Simulation summary

| Formula | Space group | System | Method | Remark | Work function [eV] |
|---|---|---|---|---|---|
| TaCuZn2 | P4/mmm | (110) surface, 7.9 Å film | HSE06 hybrid DFT | - | 4.27 |
| SnAuCa₄N₂(110) slab | Amm2, orthorhombic | 4.3 Å thin film | v2-sregTM | - | 3.25 |
| Al₄Ni₂Ru₃Nb(010) slab | Amm2, orthorhombic | 4.2 Å thin film | r²SCAN+rVV10 | - | 4.86 |
| La4CuZn | P4/mmm | (110) surface, 5.2 Å film | r²SCAN+SOC | - | 2.87 |
| Ni₂Fe₇ | - | (0001) film, roughly 7 Å in thickness, corresponding to a {111} face of the cubic parent | DFT-LDA | - | 4.40 |
| Cu₂UGe₂(100) slab | I4/mmm, tetragonal | 4.0 Å thin film | PBEsol+SOC | - | 4.35 |
| VTa₃N₄(11-20) slab | P-6m2, hexagonal | 4.3 Å thin film | r2SCAN meta-GGA | - | 4.11 |
| InBa₄O | - | (001) film, approximately 9 Å thick, indexed in the unit cell of the ordered structure | r2SCAN meta-GGA | - | 2.01 |
| Sn₂ZnPdSr(100) slab | P4/nmm, tetragonal | 4.5 Å thin film | OFR2 | - | 3.82 |
| YNi2In | R-3m | (11-20) surface, 4.4 Å film | HLE17 | - | 3.29 |
| IrLa₃ | - | (100) film, thickness t ≈ 11 Å | HSE12s | - | 2.93 |
| Ta₂HfC₂(010) slab | Immm, orthorhombic | 4.3 Å thin film | WC | - | 3.27 |
| Sc₄Te₄Se(110) slab | C2/m, monoclinic | 11.3 Å thin film | HISS | - | 3.70 |
| Ga₅Zn₂Ag₄(001) slab | C2/m, monoclinic | 12.6 Å thin film | BEEF-vdW | - | 4.52 |
| AuIrHf₄(110) slab | P4/mmm, tetragonal | 6.8 Å thin film | HSE06 hybrid DFT | - | 3.85 |
| W₂NbS₅Te | - | sheet | TASK | doubtful | 5.17 |